When the aqueous cleavage of the Si-N bond of Si(NH2)3-NH2 (a cluster model of silicon nitride) by OH⁻ with N(CH3)4⁺ (3 further explicit waters, etchant at 1 mol/L, its parts already together, associative path) is calculated with LC-ωPBE-D3(BJ)/SMD//B3LYP-D4 (remark: this method missed its lab check), the complexation free energy at 25 °C (reactant complex minus separated reactants) is 24.3 kJ mol⁻¹, the Gibbs free energy of the first transition state (Si-O bond formation) relative to the separated reactants at 25 °C is 71.3 kJ mol⁻¹, the free energy of intermediate 1 (adduct) at 25 °C with respect to the separated reactants is 47.4 kJ mol⁻¹, the Gibbs energy ΔG of the 2nd intermediate (addition complex) relative to the infinitely separated reactants at 25 °C is 17.9 kJ mol⁻¹, the G(TS3, Si-N breaking) − ΣG(isolated reactants) at 25 °C is 19.5 kJ mol⁻¹ and the Gibbs free energy of the product complex relative to the separated reactants at 25 °C is -33.7 kJ mol⁻¹.

When CNH2 adsorbed on Al/Rh-terminated RhAl(110) is calculated with r2SCAN+rVV10//rev-vdW-DF2 (remark: the same calculation in rev-vdW-DF2 missed its lab check), the E_form (ref. CH4(g), NH3(g), H2(g)) is 1.61 eV.

When randomly distributed Al vacancies in Al5Mo in R-3c (concentration 8% on the aluminum sublattice, 6.2 per 100 sites overall) is calculated with GGA-PBEsol (remark: many defects may have changed form on relaxing), the d_min(Mo–Mo) is 4.64 Å, the shortest Mo–Al distance is 2.54 Å and the d_min(Al–Al) is 2.56 Å.

When the (Ge_Al–Va_N) defect complex in wurtzite aluminum nitride in P63mc (most stable configuration of each charge state) is calculated with HSE (remark: not checked against measurements), the V_rel (q = 0) is 1.6 Å^3, the slope of the defect formation energy versus biaxial strain in the (001) plane (tensile positive) for charge state 0 is 184 meV/% and the strain derivative of the defect formation energy under uniaxial tension along [100], charge state 0 is 65 meV/%.

When the aqueous reaction H3PO4 + SiCl(SiH3)3 → HCl + Si(SiH3)3(OP(O)(OH)2) (undissociated molecules at 1 mol/L in pure water, no explicit solvent) is calculated with ωB97M-V/SMD//B3LYP-D4 (remark: checked against only a few measurements), the reaction free energy at 25 °C is 22.1 kJ mol⁻¹ and the electronic energy change of the reaction is 15.5 kJ mol⁻¹.

When an O atom (bonded to 1 In, 1 Ga and 1 Zn; 3.03 Å from the defect) at an O vacancy holding one H (charge -1; as H on metal; the missing O was bonded to 1 In, 1 Ga and 2 Zn; nearest metals Ga at 1.7 Å, Zn at 1.9 Å, In at 2.4 Å, Zn at 2.5 Å and Ga at 3.5 Å) in amorphous InGaZnO4 cooled from the melt at 3 K/ps is calculated with HSE06 on r2SCAN geometries (remark: such values missed their lab check; a learned potential made the glass; it may ionize in a larger cell; metals trap two of the electrons, and in HSE06 such forms are almost never as stable as charge +1), the C_Q (e²qQ/h) of ¹⁷O is 5.17 MHz.

We ran HSE06 at r2SCAN's lattice on the (Ti_Zr–O_i) defect complex in monoclinic zirconium dioxide (q = +2, point group C1) and found that its interatomic distance d_O–O from the defect O, averaged over 2 adjacent O atoms is 1.428 Å.

We ran r2SCAN+rVV10 on pseudomorphic Pt on monolayer WS2 (1 monolayer) and found that its WF is 5.12 eV, its d_min(first layer–S_sub) is 2.22 Å, its Bader charge per atom in the first layer is -0.03 e, its magnitude of the Hirshfeld spin moment per top-layer atom is 0.63 Bohr magnetons and its d-band center of the top layer relative to the Fermi level is -2.07 eV.

We ran transition-state theory on r2SCAN+rVV10 on the reaction [C8H17O3P]H* + RuO4 → [C8H17O3P]ORuO2(OH)* at a full inhibitor layer of octylphosphonic acid (bound by OctPO3H2 + NH2* → PC8H18O3* + NH3; 4.3 per nm²), less one molecule per cell, on amorphous Si3N4, surface groups: 4.3 NH2/nm² + 4.3 NH/nm² (in-plane cell area 1.16 nm², pressure of the gas 10 Pa) (remark: not checked against measurements; an unconfirmed saddle; its edge-sharing tetrahedra may be unusually reactive; one patch of a glass that a learned potential made; the reference layer relaxed to a lower form; the slab has a lower form; with estimated vibrations) and found that its E_a(from adsorbed state, 250 °C) in the Arrhenius rate law is 0.91 eV, its base-10 logarithm of the Arrhenius A factor for reaction from the adsorbed precursor state in s⁻¹ at 250 °C is 11.9, its log k (base 10, k in s⁻¹) for the surface reaction from the adsorbed state at 250 °C is 3.1, its log10(k_rev/s⁻¹) at 250 °C is -5.7 and its log10 of the reaction probability at 250 °C is -9.5.

When rutile TiO2 with 2 Ga for Ti and 1 O vacancy in 8 formula units (lowest arrangement found, (110) film at +2% biaxial strain, space group P1, the ideal rutile cell's axes a ≤ b) is calculated with GGA-PBEsol (remark: the same calculation in PBEsol on the r2SCAN+rVV10 structure missed its lab check; for one orientation of the dopants), the electronic dielectric constant along a is 5.65, the bb component of the electronic dielectric tensor is 5.88 and the ε_∞ along c is 6.82.

When interstitial H (H_i) diffusion in vanadium disilicide (VSi2) in P6222 is calculated with r2SCAN+rVV10 on rescaled r2SCAN geometries (remark: not checked against measurements), the 3D migration energy barrier E_m without zero-point correction is 0.52 eV and the ZPE-corrected 3D migration barrier (ZPE from r2SCAN) is 0.51 eV.

When an O atom (bonded to 1 Ga and 3 Zn; 3.14 Å from the defect) at interstitial H (charge -1; as H on metal; nearest metals Zn at 1.6 Å, Zn at 1.7 Å, Zn at 2.2 Å, Zn at 2.8 Å and Zn at 3.2 Å) in amorphous Ga-Zn oxide (Ga:Zn = 1:5) is calculated with LAK on r2SCAN geometries (remark: such values missed their lab check; a learned potential made the glass; usually not the lowest form at this charge; includes a lasting rearrangement of the glass), the C_Q (e²qQ/h) of ¹⁷O is 2.62 MHz.

When [Ru(C3H6NO2)(H2O)4]2+ (solvent: water) (octahedral, doublet, ligand bound by 1 amine N and 1 carboxyl O; ligand, in any protonation state: β-alaninate) is calculated with ωB97M-V/SMD//B3LYP-D4 with no outer waters, the intrinsic atomic orbital (IAO) charge of the Ru atom is 1.35 e, the intrinsic atomic orbital charge on the β-alaninate ligand is -0.24 e, the average IAO charge per water ligand is 0.22 e, the net atomic charge of the most positive H from IAO population analysis is 0.454 e and the unpaired spin population on the Ru atom is 0.91.

When the reaction O-H* + SiH(NMe2)3 → O-SiH(NMe2)2* + HNMe2 (SiH(NMe2)3 = tris(dimethylamino)silane) at a full inhibitor layer of (dimethylamino)trimethylsilane (bound by SiMe3(NMe2) + H* → SiC3H9* + C2H7N; 2.8 per nm²), less one molecule per cell, on amorphous SiO2 with 4.1 OH/nm² (in-plane cell area 1.45 nm²) is calculated with optB88-vdW//r2SCAN+rVV10 (remark: not checked against measurements; a higher saddle may lie on the way; an unconfirmed saddle; one patch of a glass that a learned potential made; the slab has a lower form), the transition-state energy referenced to the reactants at infinite separation is -0.08 eV, the energy barrier with respect to the adsorbed state is 0.90 eV and the change in transition-state energy on inhibition, inhibited minus uninhibited, most favourable site on each surface is 0.75 eV.

We ran RPBE//rev-vdW-DF2 on the reaction RuCp2* → Ru(Cp)* + (Cp)* on Ru(0001) (remark: the saddle is mainly another motion than the bond's breaking) and found that its apparent activation energy relative to the gas-phase reactant is 1.76 eV.

When the reaction SiH(SiH3)2-SiH3 + OH⁻ (Si-Si cleavage, aqueous, Si cluster model) (associative attack at 1 molar etchant, with 3 more water molecules included explicitly) is calculated with DLPNO-CCSD(T)/CBS//B3LYP-D4 plus ωB97M-V/SMD solvation (remark: this method missed its lab check; the change with temperature is unreliable), the log10 of the per-bond transition state theory rate in s⁻¹ at 80 °C in 1 M etchant is 0.8.

We ran HSE06-D3(BJ)//r2SCAN+rVV10 on the reaction PH3(g) → PH2* + H* (dissociative adsorption) at the two atoms of one dimer (bare Ge and bare Ge) on clean Ge0.875Sn0.125(001)-2×1, strained to the lattice of Ge (−1.9%) (2.56 nm² cell) (remark: not checked against measurements; one random arrangement of the alloy) and found that its adsorption energy before reaction (negative if bound) is -1.11 eV and its energy of the product relative to the separated reactants is -1.56 eV.

We ran ωB97X-D3(BJ) on gaseous ZnEt2(NMe3) (name: diethyl(trimethylamine)zinc) and found that its distance between the central Zn atom and a coordinating C atom is 1.983 Å, its Zn–N distance is 2.294 Å, its C–Zn–C interatomic angle is 155 deg and its angle subtended at Zn by C and N is 102 deg.

We ran optB88-vdW on rev-vdW-DF2 geometries on an ordered monolayer of the thiol C6H6S (R-SH → RS* + ½ H2, R = phenyl) on Ta(110) (clean surface) (2-molecule cell, 5.21 molecules/nm²) (remark: not checked against measurements) and found that its per-molecule reaction energy ΔE_r (from the uncoated surface and gaseous reactant, ΔE_r < 0 favorable) is -2.95 eV.

When the aqueous conversion of [Ta(H2NSO3)(OH)4(H2O)] (distorted octahedral, singlet, ligand bound by 1 sulfuryl O) to [Ta(H2NSO3)(OH)4] (octahedral, singlet, ligand bound by 1 amide N and 1 sulfuryl O) (balanced by liquid water; ligand, in any protonation state: sulfamate) is calculated with LC-ωPBE-D3(BJ)/SMD//B3LYP-D4 with no outer waters (remark: not checked against measurements), the standard Gibbs free energy change at 25 °C is 13.0 kJ mol⁻¹.

When the reaction Cl* + H* → HCl(g) (recombinative desorption) at neighbouring atoms of two dimers in one row (Si-Cl and Sn-H) on otherwise unpassivated Si(001)-(2×1) (in-plane supercell area 2.36 nm²) is calculated with r2SCAN+rVV10 (remark: not checked against measurements; a state with two lone dangling bonds may have a lower, spin-polarized form), the E_rxn to fully separated products is 1.93 eV, the ΔE_r to the adsorbed product state, prior to desorption is 1.87 eV and the desorption energy of the gaseous product is 0.07 eV.

When a vacancy of C next to a vacancy of C in 4H-SiC in P63mc (4H polytype, charge -1, spin 1/2, on the quasi-cubic site of C and the quasi-cubic site of C, about C1 symmetry, nucleus: Si with 3 C at 1.87 to 1.93 Å, 3.12 Å from the atom with the most spin) is calculated with PBEsol on HSE06 geometries (remark: the isotropic part lacks core polarization), the ²⁹Si isotropic hyperfine coupling constant is -94.6 MHz and the A_dip(²⁹Si) (A∥ = A_iso + 2A_dip) is -7.91 MHz.

When Si_C in tungsten carbide (WC) in P-6m2 is calculated with r²SCAN, the QTAIM atomic charge q(Si) is 0.31 e, the magnetic moment on the Si atom is 0.0 Bohr magnetons, the Ω_rel is 9.7 Å^3, the minimum Si-W distance is 2.32 Å and the minimum Si-C distance is 2.85 Å.

We ran PBEsol on r2SCAN geometries on Cu diffusion via vacancies in ditantalum nitride (Ta2N) in P-31m (at a Ta lattice site with a paired Ta vacancy, rich limits bounded by the pure elements or by spontaneously forming vacancies, no competing compounds included) (remark: the same calculation in r2SCAN missed its lab check; diffusion in real samples may be far faster) and found that its Ta-rich activation energy for diffusion via equilibrium vacancies is 5.92 eV and its N-rich activation energy for diffusion via equilibrium vacancies is 4.33 eV.

We ran PBE0-D3(BJ)//ωB97X-D3(BJ) on dissociative electron attachment to gas-phase CFClBr2 yielding CFClBr⁻ + Br (remark: not checked against measurements) and found that its 0 K thermochemical threshold energy is 0.41 eV.

We ran ωB97M-V/SMD//B3LYP-D4 on the first intermediate in the aqueous oxidation of the Ga-As bond of GaCl2(H2O)-AsH2 (a cluster model of GaAs) by Br2 (3 further explicit waters, etchant at 1 mol/L, multistep oxidation; at this point: with the bond whole and no new group other than water on the metal after the oxidant has split) and found that its Ga-As Wiberg bond order (bond to the leaving group) is 0.66, its charge of the central Ga in Knizia's intrinsic atomic orbital scheme is 0.89 e and its intrinsic atomic orbital (IAO) charge of the departing arsenic is 0.56 e.

We ran HSE06+D3(BJ)//r2SCAN+rVV10 on a single Sn atom adsorbed on monolayer WSe2 (adsorption only, no surface reaction) (remark: the same calculation in r2SCAN+rVV10 missed its lab check) and found that its energy gain on adsorption of an isolated atom, E(slab) + E(free atom) − E(adatom/slab) is 1.20 eV.

We ran r2SCAN ΔSCF on H_i in germanium-I (at the measured lattice, charge +1, atom: Ge with 1 H at 1.65 Å and 3 Ge at 2.43 Å, 1.7 Å from the defect) (remark: such values missed their lab check; one k-point can split like atoms by about 0.3 eV; less sure, as charge may have moved towards the hole) and found that its Ge 2p core-level binding energy shift from the defect-free crystal is 0.65 eV and its ΔE_B(Ge 2p) due to final-state effects (vs. the pristine host) is -0.06 eV.

When interstitial F in a stack of orthorhombic Hf0.5Zr0.5O2 between TiN(111) electrodes with 5.6 more O per nm² (at a depth of 1.6 Å into the electrode from interface 1, 6.3×10¹³ cm⁻²) is calculated with r²SCAN (remark: one site in one model; the defect moves or rebonds away from this site), the length of the shortest bond formed by the F atom, with Ti is 2.06 Å and the net Bader charge of the F atom is -0.87 e.

When the conversion of MoO((CH3)3CN) adsorbed on Mo(110) into surface-bound Mo((CH3)3CN) and one oxygen adatom is calculated with rev-vdW-DF2 (remark: this method puts whole depositions too far uphill; a ligand is bound by another atom than usual; a bond is so stretched that an adsorbate may be little more than its pieces), the ΔE of reaction with adsorbates at infinite separation is -0.10 eV.

When a free-standing fluorite-type CeO2 (Fm-3m) nanosheet with (100) faces and 6 cation layers (each surface carrying 3 added H2O per 29 Å²) is calculated with one-shot HSE06 on r2SCAN+rVV10 orbitals and geometries (remark: this method missed its lab check; some molecules are loosely bound and turn easily; sensitive to the arrangement of H; the k-mesh can miss a band edge), the ionisation potential from the bulk valence band maximum at the higher-vacuum-level face is 7.56 eV and the bulk-referenced ionization potential on the side with the lower vacuum level is 7.28 eV.

When Ru(CO)5(ads) on RuAl(100) with Al termination is calculated with rev-vdW-DF2 (remark: this method missed its lab check on binding energies), the ΔG_ads (harmonic approximation, 200 °C, 10 Pa) is -0.66 eV, the ΔG_ads (harmonic approximation, 300 °C, 10 Pa) is -0.33 eV and the ΔG_ads (harmonic approximation, 400 °C, 10 Pa) is -0.01 eV.